Q: What does r²SCAN+rVV10 give for a neutral Al-on-Ag antisite (site 2 of 2) in Al₆ZnAg₃ in P3̄m1 (40-atom cell, from the pure elements)?
A: The defect formation energy is 0.49 eV.

Q: What does Hartree-Fock give for Cl incorporated on the S sublattice (site 2 of 3) in SnAgLa₃S₇ in P6₃ (1 in 14)?
A: The net spin moment of the cell is 1 μB and the largest spin moment on one atom is 0.366 μB.